When zinc-blende SiSn (+2% uniaxial strain along [111], other dimensions held) is calculated with PBE (remark: doubtful: the gap is so narrow that the bands may be inverted), the effective mass of electrons is 0.02 m_e.
We ran PBE on Ga3PAs2 (Cm) (-2% uniaxial strain along [010]) and found that its mean atomic volume is 22 Å^3/atom.
When RuCoSi2 (P2_1) is calculated with PBE, the mean atomic volume is 12 Å^3/atom.
We ran PBE on Ge2N2O (Imm2) (remark: doubtful: it includes the strain energy of another functional's geometry) and found that its formation energy from the elements is -0.4 eV/atom.
When Li2GeS3 (lithium metathiogermanate) (Cc) is calculated with PET-OMat-S+D3(BJ) (machine-learned potential), the lowest ω_opt(Γ) (< 0 if imaginary) is 78.14 1/cm.
When TeMoO6 (P4mm) is calculated with SevenNet-l3i5 (machine-learned potential), the bulk modulus B is 144 GPa.
We ran PBEsol on MnFePd3Ni3 (Amm2) (+1.5% biaxial strain in the (001) plane) and found that its calculated electronic band gap is 0.0 eV.
When InGaCdO4 (R3m) (on the lattice of InGaZnO4) is calculated with PBE (remark: doubtful), the low-frequency dielectric constant is 11.
We ran WC on W2TeO9 (Cmmm) (+4.5% shear strain between [100] and [001]) (remark: doubtful) and found that its effective mass of electrons is 0.20 m_e.
We ran PET-OMat-S (machine-learned potential) on InGaAlP3 (P3m1) and found that its lowest ω_opt(Γ) (< 0 if imaginary) is 58.23 1/cm.
We ran EAM (force field) on Cu (copper) and found that its Voigt–Reuss–Hill shear modulus is 47.99 GPa, its modulus of elasticity (Hill average) is 129.0 GPa, its c11 is 170.1 GPa, its c12 is 121.8 GPa, its c44 is 75.84 GPa and its isotropic Poisson ratio (VRH) is 0.344. As measured, it has a shear modulus of 44 GPa (fcc), a Young's modulus of 130 GPa (fcc), a C11 of 168.4 GPa (cubic, single crystal, 298 K), a C12 of 124.9 GPa (fcc), a C44 of 75.4 GPa (cubic, single crystal, 298 K) and a Poisson's ratio of 0.343 (A1 (fcc)).
When Bi2AlFeO6 (R3) (-3% uniaxial strain along [0001]) is calculated with PBEsol (remark: not the ground state), the net spin moment is 0.5 Bohr magnetons per atom.
When Ba2HfPbO6 (P4/mmm) (+2.4% uniaxial strain along [001]) is calculated with PBE, the E_strain is 5.375 meV per atom and the applied uniaxial stress (σ > 0 for tension) is 4.292 GPa.
We ran PET-OMat-S (machine-learned potential) on NbCo2Mo (P4mm) and found that its lowest ω_opt(Γ) (< 0 if imaginary) is 143.8 1/cm.
We ran MACE-MPA-0 (machine-learned potential) on GdYSi4 (I-4m2) and found that its formation energy from the elements is -0.6 eV/atom.
We ran revPBE on RuCo (P3m1) and found that its near-Fermi-level density of states (DOS, window half-width ≈ 0.2 eV) is 1.073 states/eV per atom, its near-EF spin polarization is -3.19 % and its largest on-site spin moment is 1.433 Bohr magnetons.
We ran PBEsol on Pb2TiSnO6 (Pmm2) (+1% biaxial strain in the (100) plane) and found that its mean atomic volume is 13 Å^3/atom.
We ran PET-OMAD-S+D3(BJ) (machine-learned potential) on Hf2ZrS6 (P-3m1) (-2.25% biaxial strain in the (0001) plane, other dimensions held) and found that its E_strain is 11.22 meV per atom and its average in-plane stress (tensile positive) is -4.074 GPa.
When ScGa3C3 (P-6m2) is calculated with LDA, the near-Fermi-level density of states (DOS, window half-width ≈ 0.2 eV) is 0.551 states/eV per atom.
When Co3PdSi8 (Cmmm) (at 4 GPa) is calculated with PBE, the a-axis lattice constant is 7.623 Å, the b-axis lattice constant is 10.99 Å, the lattice parameter c is 3.789 Å, the mass per unit volume is 5.311 g/cc, the mean NN distance is 2.305 Å and the Pd-site bond length averaged over the 8 nearest neighbours is 2.454 Å.
We ran mBJ on NaGeI3 (R3m) and found that its effective mass of electrons is 0.29 m_e.
We ran rev-vdW-DF2 on Hg2Sb2O5 (P-3m1) and found that its near-Fermi-level density of states (DOS, window half-width ≈ 0.2 eV) is 0.187 states/eV per atom.
When TlGaSeTe (Fmmm) (-0.8% uniaxial strain along [100]) is calculated with PBEsol, the a-axis lattice constant is 6.545 Å, the b-axis lattice constant is 11.41 Å, the lattice parameter c is 11.75 Å, the mass per unit volume is 7.279 g/cc, the mean NN distance is 2.707 Å and the smallest first-neighbour distance of selenium is 2.455 Å.
We ran PET-OMat-S (machine-learned potential) on Mn2CoPdNi12 (I4/mmm) and found that its bulk modulus B is 182 GPa.